DFT results

Calculations on cubic La2Zr2O7 (lanthanum zirconate) (#227) with DFT-HSE06 yield a calculated energy gap of 5.56 eV.